Computed values

compound, symmetry, case, functional, lattice constant a [Å], lattice constant c [Å], density [g/cm³], mean distance to the nearest neighbour [Å], shortest distance from N to its first shell of neighbours [Å], longest distance from N to its first shell of neighbours [Å]
HgSiN2, P3m1, at 2.5 GPa, DFT-PBE, 3.112, 5.938, 8.561, 1.856, 1.634, 1.910